Computed values

Formula, Functional, Mass density [g/cm^3], Decomposition energy (negative if stable) [meV/atom], Cohesive energy (E_coh) [eV atom⁻¹], measured
β-molybdenum trichloride, r2SCAN+rVV10, 3.71, -87, 3.75, "MoCl3 (α, C2/m): density 3.74 g/cm³"